Zr(NEtMe)4 adsorbed on bare β-Si3N4(0001), adsorbed as the whole molecule, 0.67 per square nanometre by rev-vdW-DF2//r2SCAN+rVV10 (remark: not checked against measurements; partly dissociated, with a bond stretched by over 18%; the surface is metastable, as it has a lower form) → binding energy to the surface (negative if bound) -7.55 eV
amorphous Nb2O5, reaction Nb-O + HF → Nb-F + H-O of one molecule with one Nb-O bond, mean over 3 typical bonds by PBE0-D3(BJ) on r2SCAN+rVV10 geometries (remark: the same calculation in r2SCAN+rVV10 missed its lab check on reaction energies; a learned potential made the glass; the search is unsure in glasses with a metal; many such bonds gave no path; at some sites the attacked bond doesn't fully break) → reaction energy relative to the gas-phase molecule and the pristine glass (negative = exothermic) -0.18 eV